Calculated properties

1. alpha-Bi2Se3, In_{Bi}: DD-RSH-CAM minimum In–Se interatomic distance in charge state 0 2.73 Å, displacement of In from the lattice site in charge state 0 0.09 Å
2. MgZn3Se4 (P-43m), In on Mg's site, an ordered alloy: DD-RSH-CAM minimum In–Se interatomic distance in charge state +1 2.56 Å, displacement of In from the lattice site in charge state +1 0.01 Å, minimum In–Se interatomic distance in charge state -1 2.74 Å, displacement of In from the lattice site in charge state -1 1.37 Å